First-principles data

Rb2AgIrCl6 (rubidium silver iridium chloride) (space group I4/m); HSE (remark: doubtful); m_e*: 0.54 m_e
Sn2SSe3 (space group P-1); r²SCAN (remark: doubtful); m_e*: 0.35 m_e
MgHgO2 (magnesium mercury oxide) (space group C2/c); PBEsol+D3(BJ); m_e*: 0.42 m_e
In5Sb3Te3 (space group Pmm2); r²SCAN (remark: doubtful: the gap is so narrow that the bands may be inverted); m_e*: 0.06 m_e
Cd2HgSTe2 (space group Imm2); TASK; m_e*: 0.11 m_e
SrLi6F8 (strontium lithium fluoride) (space group R-3); r²SCAN+D3(BJ); m_e*: 0.69 m_e
KCuS (potassium copper sulfide) (space group Cmcm); N12; m_e*: 0.60 m_e
TlCdPCl6 (space group P312); MGGAC; m_e*: 1.62 m_e
aluminium niobate (space group Pnc2); GGA-PBEsol (remark: doubtful); m_e*: 3.02 m_e
CsRb2AuF4 (cesium rubidium gold fluoride) (space group Imm2); SG4; m_e*: 0.80 m_e
KRhSe2 (potassium rhodium selenide) (space group R-3m); HSE; m_e*: 0.31 m_e
ScPtP (scandium platinum phosphide) (space group F-43m); HSE; m_e*: 0.10 m_e
GaAsO3 (space group R3m); TM (remark: doubtful: the cell isn't fully relaxed); m_e*: 0.37 m_e
KRbGeAs2 (space group Ima2); GGA-PBEsol; m_e*: 1.01 m_e
MgPtO3 (magnesium platinum oxide) (space group Cmcm); GGA-PBEsol (remark: doubtful); m_e*: 1.18 m_e
Sc2TeSeH2 (space group P-6m2); GGA-PBEsol; m_e*: 0.20 m_e
Zn3InAlS6 (zinc indium aluminum sulfide) (space group R3); GGA-PBEsol; m_e*: 0.22 m_e
LuHf2NbO8 (lutetium hafnium niobium oxide) (space group I-4); r²SCAN; m_e*: 2.16 m_e
CaMg2P2O8 (space group P-3); r²SCAN+D4; m_e*: 0.51 m_e
Ba4SbTe2Cl (space group I4/mmm); GGA-PBEsol (remark: doubtful); m_e*: 0.36 m_e
Li2CaPbBr6 (space group R3); GGA-PBEsol; m_e*: 0.96 m_e
AlGa3PAsSb2 (space group Pm); HSE03; m_e*: 0.11 m_e
NaIrS2 (sodium iridium sulfide) (space group R-3m); r²SCAN; m_e*: 0.39 m_e
MgTlInCl4 (magnesium thallium indium chloride) (space group Cm); DFT-LDA; m_e*: 0.81 m_e